Simulation summary

compound & symmetry & system & observed & functional & remark & result \\
\hline
2H-niobium diselenide & P63/mmc, no. 194 & [1-100], [0001] shear strain component = +1.5% & - & HSE06+D3(BJ) & without LO-TO splitting & highest phonon wavenumber at q = 0 (without LO–TO splitting) 326 cm⁻¹ \\
tetragonal GaAgPtPd & I4/mmm, no. 139 & biaxially strained by +2% in the (001) plane & - & DFT-PBEsol & without LO-TO splitting & highest phonon wavenumber at q = 0 (without LO–TO splitting) 222 cm⁻¹ \\
orthorhombic ordered Ta2W0.5Mo0.5Pt & Amm2, no. 38 & - & - & DFT-PBEsol & - & bulk modulus B0 252 GPa \\
scheelite-type hafnium germanate & - & biaxially strained by -1.2% in the (001) plane & - & DFT (r2SCAN) & - & calculated direct band gap 5.357 eV \\
rhombohedral ordered Zn0.5Hg0.5TiO3 & R3, no. 146 & - & - & hybrid DFT (HSE06) & - & ρ 6.782 g/cm³; mean nearest-neighbour distance 1.929 Å; cell length a 5.190 Å; lattice parameter c 14.41 Å; mean nearest-neighbour (NN) distance of zinc for a coordination number of 6 2.168 Å; mean nearest-neighbour (NN) distance of mercury for a coordination number of 6 2.379 Å \\
cubic PdNiMg2 & Fm-3m, no. 225 & constrained to the Mg2NiCu lattice & - & DFT (r2SCAN) & doubtful: the cells may be in different spin or electronic states, so their differences needn't come from the stated change & min. optical phonon freq. at Γ (imag. as negative) 142.7 cm⁻¹ \\
orthorhombic ordered In0.5Ga0.5SbP2 & Amm2, no. 38 & - & - & PET-OMat-S (machine-learned potential) & - & largest normal-mode wavenumber at the simulation cell's Brillouin-zone center 278.5 cm⁻¹ \\
AlTa3C2 MAX phase & - & - & - & PET-OMAD-S (machine-learned potential) & - & min. optical phonon freq. at Γ (imag. as negative) 48.20 cm⁻¹ \\
trigonal InGaAsN & P3m1, no. 156 & - & - & PET-OMat-S (machine-learned potential) & - & elastic stiffness constant C44 9.21 GPa; ν_VRH 0.408; empirically predicted hardness HV 2.016 GPa; polycrystalline longitudinal elastic wave velocity vl 3.863 km/s; polycrystalline transverse sound velocity 1.523 km/s; Debye temperature ΘD from the average sound velocity 190.2 K \\
cubic ordered Mg0.25Zn0.75O & P-43m, no. 215 & -1.5% strain applied along the [001] axis & - & WC & - & elastic strain energy 0.552 meV/atom; tension-positive uniaxial stress -0.803 GPa \\
hexagonal Lu (lutetium) & P63/mmc, no. 194 & +3% biaxial strain parallel to (11-20), zero out-of-plane strain & unstrained Lu (P63/mmc): electron–phonon coupling constant 0.31 & DFT (r2SCAN) & - & min. optical phonon freq. at Γ (imag. as negative) 63.69 cm⁻¹; electron-phonon coupling constant λ 0.678; electron mean free path (EMFP) at room temperature 2.122 nm \\
trigonal AlPGeS & P3m1, no. 156 & constrained to the AlPSiS lattice & - & HSE06+D3 & - & min. optical phonon freq. at Γ (imag. as negative) 81.28 cm⁻¹ \\
monoclinic ordered In0.5Ga0.25Al0.25As & Cm, no. 8 & constrained to the In2GaAlSb4 lattice & - & DFT (r2SCAN) & - & min. optical phonon freq. at Γ (imag. as negative) 58.03 cm⁻¹ \\
LiIrSe2 & P-3m1 & on the lattice of LiIrS2 & - & DFT (r2SCAN) & - & min. optical phonon freq. at Γ (imag. as negative) 183.5 cm⁻¹ \\
tetragonal ordered CsLiSe0.5Te0.5 & P4mm, no. 99 & - & - & DFT-PBEsol & without LO-TO splitting & highest phonon wavenumber at q = 0 (without LO–TO splitting) 330 cm⁻¹ \\
orthorhombic Zn3BaO4 & Cmmm, no. 65 & - & - & DFT-PBEsol & doubtful: the gap is so narrow that the bands may be inverted & effective mass of electrons 0.32 m_e \\